Calculated properties

RPBE on rescaled rev-vdW-DF2 geometries gives Pt in place of one Si atom 2.7 Å below the Si-terminated IrSi(011) surface (axes b < a < c) (remark: the same calculation in rev-vdW-DF2 missed its lab check on pure metals; reference state: a whole plane shifted sideways, so it may depend on the slab's size) an impurity segregation energy, E(this site) − E(same site type 4.5 Å deep) of 0.14 eV. PBEsol on r2SCAN geometries gives Mn_Sc at the (111) APB in scandium trialuminide (Al3Sc) (space group Pm-3m, No. 221) (R = 1/2[1-10]) (remark: not checked against measurements; the reference site may not be converged) a segregation energy at the site closest to the fault plane (negative = bound) of -0.534 eV.